DFT results

formula & case & method & remark & result \\
\hline
clean Ge(001)-(2×1) surface & reaction As (adatom) + Ge (top layer) → As (top layer) + Ge (adatom) (an adatom's exchange into the top layer), in-plane supercell area 2.56 nm² & RPBE//r2SCAN+rVV10 & not checked against measurements & activation barrier 0.89 eV; reverse barrier 0.98 eV \\
α-cristobalite SiO2(101) terminated by 4.9 non-geminal single silanol groups per nm² & reaction O-Ru(EtCp)* + H2O → O-Ru(OH)* + EtCpH (co-reactant's ligand exchange; following O-H* + Ru(EtCp)(dmpd) → O-Ru(EtCp)* + Hdmpd; the grafted Ru is bonded to one O and one OH of the surface; dmpd = 2,4-dimethylpentadienyl), in-plane supercell area 1.63 nm² & ωB97M-V//r2SCAN+rVV10 & r2SCAN+rVV10 missed its lab check on barriers; a lower path may exist; a spin crossing wasn't calculated & Ea (relative to the adsorbed state) 1.58 eV; TS energy vs. separated reactants 0.71 eV; reverse barrier height with respect to an intermediate 0.46 eV; overall reaction barrier, maximum energy rise from any state to a subsequent state, including product desorption 3.89 eV \\
otherwise clean Si(001)-2×1 with one C atom occupying the closest equivalent top site that is not bonded to the site & reaction BH2* → BH* + H* (decomposition of an adsorbed fragment; the group's H moves to a surface Si atom that is three or more bonds from its site, and its B atom bonds to a surface Si atom that is bonded to its site) at the two atoms of one dimer (Si-BH2 and Si-H), in-plane supercell area 2.36 nm² & HSE06-D3(BJ)//r2SCAN+rVV10 & r2SCAN+rVV10 missed its lab check on barriers; the reference surface relaxed to a lower form; the surface rearranged as it relaxed & activation barrier 1.25 eV; reverse barrier 0.74 eV \\
clean Si(001)-2×1, strained by +3.0% in its plane & reaction SiH2Cl2(g) → SiH2Cl* + Cl* (dissociative adsorption; the two halves go to facing atoms of two dimer rows) at whichever two nearby dimer atoms give the lowest path (bare Si and bare Si), 2.51 nm² cell & RPBE//r2SCAN+rVV10 & r2SCAN+rVV10 missed its lab check on barriers; a bare dimer is flat rather than buckled in some state; a barrierless path may exist; on this stretched face a flat dimer may be lower; the surface has already gained unpaired spins & Ea (relative to the adsorbed state) 0.11 eV; overall activation energy, largest rise from any state to a later one 0.47 eV \\
hydroxylated monoclinic ZrO2(-111), with 4.5 bridging OH per nm² & reaction Mo(PhEt)2 → Mo(PhEt)* + PhEt (Mo(PhEt)2 = bis(ethylbenzene)molybdenum), 1.33 nm² cell & rev-vdW-DF2//r2SCAN+rVV10 & r2SCAN+rVV10 missed its lab check on barriers; a higher saddle may lie on the way; a lower path may exist & activation energy Ea referenced to the adsorbed state 1.83 eV; apparent activation energy relative to the separated reactants 0.92 eV \\
a-Al2O3 (7.2 OH/nm²) bearing O-MoOCl3* from O-H* + MoOCl4 → O-MoOCl3* + HCl & reaction MoOCl3* + H2 → MoHOCl2* + HCl, in-plane cell area 1.11 nm² & r2SCAN+rVV10 & not checked against measurements; one patch of a glass that a learned potential made; the slab has a lower form & activation energy Ea referenced to the adsorbed state 1.04 eV; apparent activation energy relative to the separated reactants 0.91 eV; adsorbed-product state energy with respect to the isolated reactants 0.63 eV; overall energy change of reaction from isolated reactants to isolated products 1.03 eV; ΔE_des (gaseous product) 0.39 eV \\
chlorinated (-111) surface of monoclinic HfO2 with terminal and bridging Cl coverages of 2.3 and 6.9 nm⁻², respectively & reaction Cl* + BuSH → SBu* + HCl (BuSH = butanethiol), in-plane cell area 1.31 nm² & r2SCAN+rVV10 & this method missed its lab check on barriers; includes the strain of a crowded layer & activation energy Ea referenced to the adsorbed state 1.72 eV; apparent activation energy relative to the separated reactants 1.19 eV \\
Si0.5Ge0.5(100)(2×1) at 1 ML H coverage (one H on each dimer atom) & reaction Si2H6 → SiH2(SiH3)* + H* (opening one of the surface's Si-Ge bonds), in-plane cell area 1.22 nm² & r2SCAN+rVV10 & this method missed its lab check on barriers; one random arrangement of the alloy & activation energy Ea referenced to the adsorbed state 2.04 eV; apparent activation energy relative to the separated reactants 1.69 eV \\
hydroxylated β-Ga2O3(010) surface (5.8 terminal OH nm⁻², 5.8 bridging OH nm⁻²) & reaction O-H* + InCl3 → O-InCl2* + HCl (first ligand exchange), in-plane supercell area 1.37 nm² & ωB97M-V//r2SCAN+rVV10 & r2SCAN+rVV10 missed its lab check on barriers; no saddle was found & Ea (relative to the adsorbed state) 2.33 eV \\
β-Si3N4(0001) surface with 6.0 OH groups and 6.0 NH groups per nm² & etch step (*N)SiF3 + HF(g) + H2O(g) → *NH + H2O(g) + SiF4(g) (HF breaking the last Si-N back bond, with H2O as the proton's relay; once the site has reacted with 2 HF), A_cell = 1.50 nm² & rev-vdW-DF2//r2SCAN+rVV10 & r2SCAN+rVV10 missed its lab check on barriers; the surface is metastable, as it has a lower form & forward barrier from the adsorbed state 1.16 eV; ETS (relative to separated reactants) -0.04 eV; Ea,rev (from adsorbed products) 1.61 eV \\
amorphous Ta2O5 surface with an OH density of 4.7 nm⁻² & reaction C5H7O2* + H* → Hacac at a full inhibitor layer of acetylacetone (enol) (bound by Hacac + OH* → C5H7O2* + H2O; 3.1 per nm²), in-plane cell area 1.27 nm² & ωB97M-V//r2SCAN+rVV10 & r2SCAN+rVV10 missed its lab check on layers' densities and losses; a higher saddle may lie on the way; one patch of a glass that a learned potential made; other bonds change too; the slab has a lower form & activation energy 1.42 eV \\
GaN(11-20) clean surface & reaction SiH4(g) → SiH3* + H* (dissociative adsorption; SiH3 goes to the N atom and H to the Ga atom) at two bonded surface atoms (bare Ga and bare N), in-plane supercell area 1.14 nm² & rev-vdW-DF2//r2SCAN+rVV10 & r2SCAN+rVV10 missed its lab check on barriers & Ea (relative to the adsorbed state) 0.46 eV; TS energy vs. separated reactants -0.08 eV; reverse barrier 1.59 eV; overall activation energy, largest rise from any state to a later one 0.46 eV \\
clean germanium (001) 2×1 surface under an equibiaxial in-plane strain of −3.0% & reaction Ge2H6(g) → GeH3* + GeH3* (dissociative adsorption; the two halves go to facing atoms of two dimer rows) at whichever two nearby dimer atoms give the lowest path (bare Ge and bare Ge), in-plane supercell area 2.41 nm² & HSE06-D3(BJ)//r2SCAN+rVV10 & r2SCAN+rVV10 missed its lab check on barriers & Ea (relative to the adsorbed state) 0.61 eV; TS energy vs. separated reactants -0.19 eV; reverse barrier 1.45 eV; overall activation energy, largest rise from any state to a later one 0.61 eV \\
otherwise H-covered Si(001)-2×1 & reaction Ge2H6(g) → GeH3* + GeH3* (dissociative adsorption; GeH3 goes to the Ga atom and GeH3 to the Si atom) at the two atoms of one dimer (bare Si and bare Ga), 2.36 nm² cell & r2SCAN+rVV10 & this method missed its lab check on barriers & Ea (relative to the adsorbed state) 0.69 eV; TS energy vs. separated reactants 0.13 eV; reverse barrier 1.21 eV; overall activation energy, largest rise from any state to a later one 0.69 eV \\
bare Mo(110) slab & reaction SiMe3(NHSiMe3) → hmds* + H* (by N-H scission; SiMe3(NHSiMe3) = hexamethyldisilazane), in-plane cell area 1.12 nm² & optB88-vdW//r2SCAN+rVV10 & r2SCAN+rVV10 missed its lab check on barriers & activation energy Ea referenced to the adsorbed state 0.74 eV; apparent activation energy relative to the separated reactants -0.18 eV \\
clean CoSi2(111) whose top three atomic planes are Si, Co and Si, in that order & reaction MoO2Cl2 → MoO2Cl* + Cl*, in-plane cell area 1.10 nm² & r2SCAN+rVV10 & this method missed its lab check on barriers; a higher saddle may lie on the way; other bonds change too; the adsorbed molecule has a nearly broken bond & activation energy Ea referenced to the adsorbed state 0.15 eV \\
clean silicon (001) 2×1 surface under an equibiaxial in-plane strain of +3.0% & reaction As (second layer) + Si (top layer) → As (top layer) + Si (second layer) (direct exchange between the top two layers; the two bonded atoms swap places directly, with no adatom or vacancy to help), in-plane supercell area 2.51 nm² & rev-vdW-DF2//r2SCAN+rVV10 & not checked against measurements; a bare dimer is flat rather than buckled in some state; a higher saddle may lie on the way; a structure isn't fully relaxed; its electronic state is in doubt; on this stretched face a flat dimer may be lower & activation barrier 1.14 eV; reverse barrier height with respect to an intermediate 1.83 eV \\
Ru(0001) at full monolayer H* coverage on fcc sites & reaction SiMe3(NMe2) → C5H14NSi* + H* (by C-H scission; SiMe3(NMe2) = (dimethylamino)trimethylsilane), in-plane cell area 1.01 nm² & RPBE//r2SCAN+rVV10 & r2SCAN+rVV10 missed its lab check on barriers; a structure isn't fully relaxed; the saddle may be that of another motion & activation energy Ea referenced to the adsorbed state 1.47 eV; apparent activation energy relative to the separated reactants 1.88 eV \\
AlN(10-10) clean surface & reaction Be (adatom) + Al (top layer) → Be (top layer) + Al (adatom) (an adatom's exchange into the top layer), in-plane supercell area 1.23 nm² & HSE06-D3(BJ)//r2SCAN+rVV10 & not checked against measurements & activation barrier 1.12 eV; reverse barrier 1.67 eV \\
TiN(111), with a full layer of NH in the places of the next N & reaction N-H* + Hf(NMe2)4 → N-Hf(NMe2)3* + HNMe2 (Hf(NMe2)4 = tetrakis(dimethylamido)hafnium), 0.93 nm² cell & rev-vdW-DF2//r2SCAN+rVV10 & r2SCAN+rVV10 missed its lab check on barriers; crowded by its periodic images & activation energy Ea referenced to the adsorbed state 0.80 eV; apparent activation energy relative to the separated reactants 0.02 eV \\
amorphous TiO2 surface with an OH density of 4.1 nm⁻² & reaction O-H* + MoCp2H2 → O-MoH2(C5H5)* + CpH (MoCp2H2 = bis(cyclopentadienyl)dihydridomolybdenum), in-plane cell area 1.46 nm² & r2SCAN+rVV10 & this method missed its lab check on barriers; a lower path may exist; one patch of a glass that a learned potential made & activation energy Ea referenced to the adsorbed state 1.43 eV; apparent activation energy relative to the separated reactants 0.10 eV \\
Ta(110) + 3.3 Cl nm⁻² (terrace) & etch step *TaO + *Cl → TaOCl(g) (the Ta is an adatom, and takes Cl from the terrace), 1.23 nm² slab cell & r2SCAN+rVV10 & not checked against measurements; a higher saddle may lie on the way & activation barrier 0.41 eV; reverse activation barrier relative to the adsorbed products 0.09 eV \\
amorphous Si2N2O & reaction Si-N + NH3 → Si-NH2 + H-N of one molecule with one Si-N bond, at one 1.75 Å bond picked as typical, with the attacked Si bonded to 4 N, and the leaving N to 3 Si at angles of 90° and 151° to the bond & PBE0-D3(BJ) on r2SCAN+rVV10 geometries & barely checked against measurements; a learned potential made the glass; other bonds change too; probably about 0.2 eV too low, to judge by coupled cluster on molecules; the highest of 2 saddles; includes the molecule's move from another atom, where it may react more easily; leaves out any barrier to the bond's final parting & activation energy Ea from the lowest-energy pre-reaction state at the bond 2.55 eV \\
bare In0.5Ga0.5As(110) surface & etch step *AsH2 + *AsH → *As + AsH3(g) (AsH3 forming from AsH2 and a neighbouring AsH; once the site has reacted with 3 HF), 1.46 nm² slab cell & r2SCAN+rVV10 & not checked against measurements; a higher saddle may lie on the way; the alloy is an ordered stand-in; the initial surface may have a lower form; the saddle covers only a later part of the step & activation barrier 0.90 eV \\
(3 NH2 + 1 NH3) per 4 top Al atoms on AlN(0001) & reaction N-H* + RuCpEt(CO)2 → N-Ru(C5H5)(CO)2* + C2H6 (RuCpEt(CO)2 = dicarbonyl(cyclopentadienyl)(ethyl)ruthenium), in-plane cell area 1.00 nm² & rev-vdW-DF2//r2SCAN+rVV10 & r2SCAN+rVV10 missed its lab check on barriers; a lower path may exist; the polar slab has an unscreened field & activation energy Ea referenced to the adsorbed state 2.80 eV; apparent activation energy relative to the separated reactants 2.27 eV \\
bare Cu(111) slab & reaction PhPO3H2 → C6H6O3P* + H* (by O-H scission; PhPO3H2 = phenylphosphonic acid), in-plane cell area 0.88 nm² & RPBE//r2SCAN+rVV10 & r2SCAN+rVV10 missed its lab check on barriers & activation energy Ea referenced to the adsorbed state 0.77 eV; apparent activation energy relative to the separated reactants 1.25 eV \\